Simulation summary

Measurements on LiTaO3 (R3c) find a static permittivity of 43 (trigonal, single crystal). Within GGA-PBE, ferroelectric lithium tantalate is found to have a static ε_r of 43.